Simulation summary

HISS gives N occupying the oxygen site in underdense a-InGaZnO4 (ρ = 5.24 g cm⁻³) (O site, original bond lengths 2.00 Å (Zn), 2.04 Å (In), 2.05 Å (In)) (remark: a learned potential made the glass; not checked against measurements, and a related check on crystals missed; one site in one model) a reaction energy of filling the O vacancy (negative if favourable) (from ½N2, charge 0 when empty and -1 when filled, Fermi level at the conduction band minimum) of 0.33 eV and a reaction energy of filling the O vacancy (negative if favourable) (from ½N2, charge +2 when empty and -1 when filled, Fermi level at the conduction band minimum) of -0.54 eV. DFT (PBEsol) predicts that polar orthorhombic (Pca21) HfO2 with Nd on 6.25% of the cation sites and compensating vacancies on 1.56% of the O sites (stress-free, single Hf30Nd2O63 special quasirandom structure, collective polarization reversal through the nonpolar tetragonal intermediate) (remark: the same calculation in r2SCAN+rVV10 missed its lab check; the tetragonal structure is distorted; real films switch at far lower fields) has an intrinsic coercive field from the path's steepest slope (forward) of 17.9 MV/cm and an intrinsic coercive field from the path's steepest slope (backward) of 14.7 MV/cm. r2SCAN+rVV10 gives wurtzite GaN doped with 33.3% Sc on the cation sites (fully relaxed, single Ga32Sc16N48 SQS, single domain) a clamped-ion piezoelectric constant e33 of -0.88 C/m², an internal-strain part of the piezoelectric constant e33 of 2.63 C/m² and a clamped-ion elastic constant C33 of 359 GPa. rev-vdW-DF2 predicts that COOH on N/Ti-terminated TiN(100) has a shortest bond from adsorbate O to surface Ti of 2.18 Å, a shortest bond from adsorbate C to surface Ti of 2.27 Å, a longest O-C bond length within the adsorbate of 1.35 Å and a O-H bond length within the adsorbate of 0.99 Å. r2SCAN+rVV10//PBE0-D3(BJ) gives the gas-phase reaction N2H4 → NHNH + H2 (remark: not checked against measurements) a reaction enthalpy at 298 K of 115.5 kJ/mol. HSE06 on r2SCAN geometries predicts that an O atom (bonded to 3 Ga; 2.69 Å from the defect) at an O vacancy holding one H (charge -1; as H on metal; the missing O was bonded to 1 In and 2 Ga; nearest metals Ga at 2.0 Å, In at 2.1 Å, Ga at 2.2 Å, Ga at 2.6 Å and Ga at 3.4 Å) in amorphous In-Ga-Zn oxide (In:Ga:Zn = 2:3:1) (remark: such values missed their lab check; a learned potential made the glass; it may ionize in a larger cell; metals trap two of the electrons, and in HSE06 such forms are almost never as stable as charge +1) has a quadrupole coupling C_Q of ¹⁷O of 5.37 MHz. PBE0-D3(BJ) predicts that the gas-phase reaction WCl4 + SiH4 → WHCl3 + SiH3Cl (remark: not checked against measurements; oxidative addition wasn't searched) has an activation enthalpy at 298 K (one step, from separated reactants) of 64.2 kJ/mol and an activation entropy at 298 K and 1 bar (one step, from separated reactants) of -135 J/(mol K). r2SCAN-D4//ωB97X-D3(BJ) predicts that the gas-phase oxidative addition Ir(CH2CHCH2)(CO)2 + HCl → IrH(CH2CHCH2)Cl(CO)2 (remark: the same calculation in ωB97M-V missed its lab check on activation energies) has an activation enthalpy at 298 K (from separated reactants, singlet path) of 18.2 kJ/mol. harmonic transition-state theory on optB88-vdW//rev-vdW-DF2 gives the reaction SiCl3N(CH3)2* → N(CH3)2* + SiCl3* on Si-terminated NbSi2(10-12) (remark: the same calculation in rev-vdW-DF2 missed its lab check on barriers) a log10 of the forward rate constant in s⁻¹ (200 °C) of -0.4, a log10 of the forward rate constant in s⁻¹ (300 °C) of 1.8, a log10 of the forward rate constant in s⁻¹ (400 °C) of 3.4, a log10 of the backward rate constant in s⁻¹ (300 °C, per site at unit coverages) of -4.9 and a log10 of the reaction probability per collision from the gas (300 °C) of -9.1. HSE06 on r2SCAN+rVV10 geometries gives layered hexagonal AlN doped with 50 cat% Ga, held flat (σ = 0, single SQS configuration, Al24Ga24N48) (remark: this method missed its lab check) a calculated band gap (counting any defect levels) of 3.60 eV. RPBE predicts that a regular Al-O bond near the interface of Al2O3 on Al0.25Ga0.75N(0001) (1.6 Å into the amorphous Al2O3 from interface 1, the Ga face, (0001), of Al0.25Ga0.75N against Al2O3, total charge 0, reaction: among the atoms of Al-O + HF, a step that breaks O-Al, Al-F, O-H and Al-F and forms O-H, O-Al, Al-F and Al-F) (remark: one path at one site in one model; a more direct path may be much lower; not checked against measurements) has an energy of the transition state relative to the neutral site alone and HF in the gas of 2.34 eV. rev-vdW-DF2 predicts that Ir(MeCp)(chd) adsorbed on Ir(211) (chd: 1,3-cyclohexadiene) (remark: some starts fell apart, so it may be short-lived) has a shortest bond from adsorbate Ir to surface Ir of 2.60 Å, a shortest bond from adsorbate C to surface Ir of 2.12 Å, a longest C-C bond length within the adsorbate of 1.54 Å and a longest Ir-C bond length within the adsorbate of 2.27 Å. ωB97X-D3(BJ) gives the reactant complex of the gas-phase abstraction Ru(EtCp)2 + CH3 → Ru(cyclo[C(CHCH3)CHCHCHCH])(EtCp) + CH4 (in the doublet electronic state) an entropy at 298 K and 1 bar relative to the separated reactants of -99.0 J/(mol K), a total Hirshfeld charge on the first reactant's atoms of -0.01 e and a net spin population on the first reactant's atoms of 0.03. rev-vdW-DF2 gives the reaction SiCl4* → SiCl3* + Cl* on Si-terminated tetragonal MoSi2(112) precovered with 3.2 CH per nm² (cell cross-section 1.24 nm^2) (remark: the saddle is mainly another motion than the bond's breaking) a Si-Cl distance in the transition state (breaking bond) of 2.08 Å, a magnitude of the transition state's imaginary frequency (rigid slab) of 84 cm-1, a net Bader charge on the adsorbate in the transition state of -0.28 e and a zero-point correction to the forward barrier of -0.02 eV. HSE06 on r2SCAN+rVV10 geometries gives polar Pca2₁ HfO2 with cation-site fractions of 6.25% Gd and 6.25% Ta (fully relaxed, one Hf28Gd2Ta2O64 SQS, lowest unconstrained polarization switching pathway found for 32 f.u.) (remark: not checked against measurements) a switching barrier of 65.0 meV per formula unit. PBEsol (partly with r2SCAN force constants) + Boltzmann transport (3- and 4-phonon and isotope scattering) gives wurtzite indium mononitride [P6_3mc, hexagonal] (remark: the host's gap nearly or wholly closes in this functional; only informally compared with measurements) a lattice thermal conductivity at 300 K (perpendicular to c) of 109 W/(m K) and a lattice thermal conductivity at 300 K (along c) of 118 W/(m K). Measurements on it find a thermal conductivity of 1.2 W/(cm K). r2SCAN+rVV10 predicts that the reaction O-H* + SiMe2(C2H4CF3)(NMe2) → O-SiMe2(C2H4CF3)* + HNMe2 (SiMe2(C2H4CF3)(NMe2) = (dimethylamino)dimethyl(3,3,3-trifluoropropyl)silane) on methylated amorphous SiO2 with 2.8 Si-CH3/nm² and 1.4 OH/nm² (model of SiOCH) (simulation cell cross-section 1.45 nm²) (remark: one patch of a glass that a learned potential made; the slab may have a lower form) has a length of the new Si-O bond in the product of 1.64 Å. RPBE//r2SCAN+rVV10 predicts that the reaction Cl(surface) + 1/2 F2(g) → F(surface) + 1/2 Cl2(g) on Si0.5Ge0.5(100)-(2×1), with one Cl on each dimer atom, after replacing 6.5 Cl per nm² by F (1.23 nm^2 surface supercell) (remark: r2SCAN+rVV10 missed its lab check on metals; a rebuilt layer, which a real surface needn't reach; one random arrangement of the alloy) has a mean reaction energy (from zero up to this coverage) of -2.01 eV. B3LYP-D4/C-PCM gives the transition state in the aqueous cleavage of the Zr-O bond of Zr(OH)2F-OZr(OH)3 (a cluster model of ZrO2) by acid hydrolysis with H3O⁺ (3 further explicit waters, etchant at 1 mol/L, hydrolysis; at this point: Zr-O breaks) a Zr-O distance (bond to the leaving group) of 3.192 Å and a magnitude of the imaginary frequency of 107 cm-1. rev-vdW-DF2 gives HI_ads on molybdenum (321) (remark: this method missed its lab check on binding energies) a harmonic free energy of adsorption at 10 Pa (200 °C) of 0.12 eV, a harmonic free energy of adsorption at 10 Pa (300 °C) of 0.34 eV and a harmonic free energy of adsorption at 10 Pa (400 °C) of 0.56 eV. r2SCAN + spin-orbit coupling gives Cr3Si-type Mo3Sn (remark: not checked against measurements) a squared Drude plasma energy of 28.1 eV². r2SCAN-D4//ωB97X-D3(BJ) gives the gas-phase dissociation CH3C≡CH → CH2C≡CH + H (parent molecule: propyne) (remark: not checked against measurements) a bond dissociation energy at 0 K of 3.55 eV. r2SCAN+rVV10 gives SiH2Cl2 adsorbate on a substrate-free MoS2 monolayer (not dissociated, surface concentration 0.72E14 cm-2) a shortest nonbonded distance from adsorbate Si to surface S of 3.68 Å, a largest change in Si-Cl bond length on adsorption of 0.002 Å and a largest change in Si-H bond length on adsorption of 0.001 Å. DFT (r2SCAN) predicts that (111) cleavage through a layer of substitutional Ti on Al sites in Al (aluminium) [Fm-3m, cubic] (Γ_Ti = 3.63 nm⁻² (1 per 4 primitive 2D cells), cell charge q = 0, cleavage between atomic planes spaced by 2.30 Å, pre-cleavage state with Ti in the host) has a Bader charge of Ti of 0.89 e, a shortest Ti-Al distance of 2.822 Å and an expansion normal to the sheet of 0.02 Å. ωB97M-V/SMD//B3LYP-D4 with 12 explicit outer waters and a learned potential's vibrations predicts that the aqueous conversion of [BF(OH)2(H2O)] (tetrahedral, singlet) to [BF(OH)2] (trigonal planar, singlet) (atom balance closed with H2O(liq)) (remark: not checked against measurements; unsure by about 10 kJ/mol) has a standard Gibbs energy change at 25 °C of 6.0 kJ/mol. ωB97M-V/SMD//B3LYP-D4 gives the third intermediate in the aqueous cleavage of the Si-N bond of Si(NH2)3-NHSi(OH)3 (a cluster model of silicon nitride) by HF2⁻ (3 further explicit waters, etchant at 1 mol/L, associative path; at this point: adduct) a Si-N Wiberg bond order (bond to the leaving group) of 0.36, an intrinsic atomic orbital charge on the central Si of 1.77 e, an intrinsic atomic orbital charge on the leaving N of -0.98 e and a Si-F Wiberg bond order (new bond) of 0.49. RPBE//r2SCAN+rVV10 gives the reaction SiCl4(g) → SiCl3* + Cl* (dissociative adsorption; SiCl3 goes to the C atom and Cl to the Si atom) at an atom of a step's edge and a top atom bonded to it (bare Si and bare C) on otherwise H-covered 4H-SiC(000-1) with bilayer steps (2.62 nm² cell) (remark: not checked against measurements) an adsorption energy before reaction (negative if bound) of 0.24 eV and a reaction energy (from the separated reactants to the product) of -1.92 eV. LAK predicts that PbTa3S6 [P63/mcm] (r2SCAN structure) has a product ρλ of resistivity and mean free path (constant mean free path, along a) of 26.8 ×10⁻¹⁶ Ω m², a product ρλ of resistivity and mean free path (constant mean free path, along c) of 423 ×10⁻¹⁶ Ω m² and a product ρλ of resistivity and mean free path (constant mean free path, from the conductivity's mean over directions) of 38.9 ×10⁻¹⁶ Ω m². r2SCAN+rVV10 gives polar orthorhombic (Pca21) ZrO2 with Sb on 12.5% of the cation sites and compensating vacancies on 3.12% of the O sites (stress-free, one Zr28Sb4O62 SQS, monodomain, 1 = long axis, 3 = polarization direction with fluorite as the nonpolar reference) (remark: not checked against measurements) an elastic constant C11 of 277 GPa, an elastic constant C22 of 310 GPa, an elastic constant C33 of 310 GPa, an elastic constant C23 of 105 GPa, an elastic constant C13 of 84 GPa and an elastic constant C12 of 114 GPa. PBE0-D3(BJ)//ωB97X-D3(BJ) predicts that the gas-phase dissociative electron attachment e⁻ + AsFBr2 → AsBr2⁻ + F (remark: not checked against measurements; a ground state's spin is unsure) has a thermochemical threshold energy at 0 K of 2.50 eV. HSE06 (relaxed in HSE06) predicts that F interstitial in amorphous In-Ga-Zn-O (In:Ga:Zn = 1:1:4) (fluoride site at q = -1, bond lengths F–Zn 2.02 and 2.07 Å, F–In 2.23 Å, E_F at the CBM, relative to ½F2) (remark: a learned potential made the glass; not checked against measurements; one site in one model) has a formation energy (charge -1) of -3.18 eV. HSE06-D3(BJ)//r2SCAN+rVV10 with a CCSD(T) cluster correction predicts that the etch step (*N)3Si(NH2) + HF(g) → (*N)2SiF(NH2) + *NH (HF breaking the Si-N back bond) on amorphous Si3N4 with NH2 and NH surface densities of 4.3 and 4.3 nm⁻² (Si site with initial Si-N bond lengths of 1.72, 1.75, 1.77 and 1.77 Å, cleavage of the 1.77 Å bond, 1.16 nm² surface cell) (remark: r2SCAN+rVV10 missed its lab check on barriers; a higher saddle may lie on the way; its edge-sharing tetrahedra may be unusually reactive; one patch of a glass that a learned potential made; one site of one small amorphous model; the saddle covers only a later part of the step; the surface is metastable, as it has a lower form) has an activation barrier (from the adsorbed state) of 1.96 eV and a transition-state energy (relative to the separated reactants) of 1.13 eV.